Computed values

Ni(CH2CHCH2)2/CH3CH2OH thermal ALD process for Ni on Ni(111), doses: 10 Pa for 2 s then 100 Pa for 10 s, with 5 s purges; a mean-field microkinetic model on rev-vdW-DF2 (worse than guessing on published processes) (remark: this model missed its lab check; may miss an oxide, with no Hubbard U; the model has no sink for the precursor's carbon, so any that stays limits growth; no growth of Ni, with solid C favoured; that may be false, as this functional puts deposition too far uphill); net areal density of Ni atoms added per cycle at 100 °C: 0.00 atoms/nm²; net areal density of Ni atoms added per cycle at 200 °C: 0.085 atoms/nm²